Simulation summary

## Sr2CuSi in R3m
PBEsol results
heat of formation: -0.32 eV/atom

## ordered Zn0.5Cd0.5Te in Pmc2_1
r2SCAN+D4 results
heat of formation: -0.53 eV/atom

## Zn2Si in R-3m
PBEsol results
heat of formation: 0.21 eV/atom

## MoRu4Al3 in P4/mmm
r2SCAN results
heat of formation: -0.64 eV/atom

## InNiF6 in R-3
PBEsol results
remark: doubtful
heat of formation: -1.99 eV/atom

## MgHf2C in R3m
r2SCAN-L results
remark: doubtful: it includes the strain energy of another functional's geometry
heat of formation: -0.53 eV/atom

## BaSrSc4S4Se4 in C222
r2SCAN results
heat of formation: -2.04 eV/atom

## B82-Zr2Al in P6_3/mmc
r2SCAN results
heat of formation: -0.41 eV/atom

## Pb2ZnSnSe4 in P2/m
r2SCAN results
heat of formation: -0.52 eV/atom

## NbWSiP in Imm2
r2SCAN+D3(BJ)-ATM results
heat of formation: -0.58 eV/atom

## HgZn2S3 in R3m
r2SCAN results
heat of formation: -0.68 eV/atom

## ordered Ta0.5Nb0.5Ni in P4/mmm
LDA results
heat of formation: -0.17 eV/atom

## Ba3Sc2ZrO9 in P-3m1
MS-PBEl results
remark: doubtful: it includes the strain energy of another functional's geometry
heat of formation: -2.95 eV/atom

## BaAg2Ge2 in I4/mmm
PET-OMAD-S (machine-learned potential) results
heat of formation: -0.36 eV/atom

## ordered Cd0.5Hg0.5O in P6_3/mmc
r2SCAN+D3(BJ)-ATM results
heat of formation: -0.86 eV/atom

## InP2O4Br in P4/mmm
r2SCAN results
heat of formation: -1.01 eV/atom

## Sr2AgIn3 in Cm
TPSS results
remark: doubtful: it includes the strain energy of another functional's geometry
heat of formation: -0.41 eV/atom

## Zr2GaP in Cmcm
PBEsol results
heat of formation: -1.09 eV/atom

## AlIrF6 in R-3
PBEsol results
heat of formation: -2.36 eV/atom

## SnPtS2Se2 in P-3m1
rVV10 results
heat of formation: -0.42 eV/atom

## ordered Al0.25In0.75OCl in Fmm2
SevenNet-0+D3(BJ) (machine-learned potential) results
heat of formation: -1.74 eV/atom

## AuCu5Sn2 in I4/mmm
PBEsol+D3(BJ) results
heat of formation: -0.01 eV/atom

## YAu5As in P4/mmm
vdW-DF3-opt2 results
remark: doubtful: it includes the strain energy of another functional's geometry
heat of formation: -0.29 eV/atom

## Mn3Si4 in I4/mmm
HSE06 results
heat of formation: 0.33 eV/atom

## InGaS3 in Cmc2_1
r2SCAN+D3(BJ) results
heat of formation: -0.88 eV/atom

## ordered Cd0.75Hg0.25Pt in I4/mmm
r2SCAN+SOC results
heat of formation: -0.28 eV/atom

## CaNi4SiP2 in P4/mmm
r2SCAN results
heat of formation: -0.72 eV/atom

## NaGaTe2 in I4/mcm
BEEF-vdW results
heat of formation: -0.60 eV/atom

## ordered Rb0.5Cs0.5ZnP in P-3m1
optB86b-vdW results
heat of formation: -0.47 eV/atom

## Sr2ZnO2Br2 in C2/m
LDA results
remark: doubtful: it includes the strain energy of another functional's geometry
heat of formation: -2.45 eV/atom

## ordered ZrTa1.5Nb1.5O6 in P1
PBEsol results
heat of formation: -2.71 eV/atom

## NbTi3C2Si2 in Pmm2
r2SCAN results
heat of formation: -0.34 eV/atom